Calculated properties

When Mg3Se2S [Pm] is calculated with hybrid DFT (HSE06), the computed lowest direct bandgap is 3.835 eV. When Ge1 Pb1 Se2 [R-3m] is calculated with DFT (r2SCAN), the computed lowest direct bandgap is 0.267 eV. We ran TASK on C14H8N2 [P21] (remark: doubtful: this method may have relaxed the cell to another structure than the given one) and found that its computed lowest direct bandgap is 3.184 eV. When In2SeS [P-6m2] (-1% biaxial strain in the (0001) plane) is calculated with DFT (LDA), the computed lowest direct bandgap is 0.639 eV. When As4 Hg1 In4 Se1 [R3m] (+1.5% [0001]/[1-100] shear strain) is calculated with hybrid DFT (HSE06), the computed lowest direct bandgap is 0.265 eV. When Si2CP4 [Aea2] is calculated with SCAN+rVV10 (remark: doubtful: the gap is so narrow that the bands may be crossed or inverted), the computed lowest direct bandgap is 0.838 eV. We ran rev-vdW-DF2 on Cr1 Cu2 Se4 [I-42m] (remark: doubtful: the gap is so narrow that the bands may be crossed or inverted) and found that its computed lowest direct bandgap is 0.337 eV. We ran B3PW91 on Bi1 Rh1 Se1 [P213] (at 3 GPa) and found that its computed lowest direct bandgap is 1.667 eV and its median energy of optical transitions is 3.228 eV. When Bi1 S3 Sb3 Te3 [Pm] is calculated with evGW0@r²SCAN, the computed lowest direct bandgap is 0.539 eV. When TiSSe [I212121] (+2% uniaxial strain along [010], other dimensions held) is calculated with hybrid DFT (HSE06), the computed lowest direct bandgap is 2.205 eV. When Cu1 Sb1 Se1 Te1 [R-3m] is calculated with rSCAN, the computed lowest direct bandgap is 0.652 eV. When cubic perovskite strontium metasilicate (-0.5% (001) biaxial strain) is calculated with rSCAN, the computed lowest direct bandgap is 4.428 eV. We ran hybrid DFT (HSE06) on Li10Zn4O9 [P42/nmc] (+0.5% biaxial strain in the (001) plane) and found that its computed lowest direct bandgap is 4.117 eV, its directionally averaged hole effective mass (harmonic mean) is 1.951 m_e, its strain energy per atom is 0.291 meV per atom and its half-trace of the in-plane stress tensor (compression negative) is 0.985 GPa. We ran LAK on O8 Si1 Zr3 [P-4m2] and found that its computed lowest direct bandgap is 2.532 eV. When CBrAs [R3m] (-1.5% biaxial strain in the (0001) plane, other dimensions held) is calculated with TASK, the computed lowest direct bandgap is 4.017 eV. We ran B3LYP on Ag1 Ba1 P1 S4 [I-4] and found that its computed lowest direct bandgap is 3.906 eV and its median energy of optical transitions is 7.744 eV.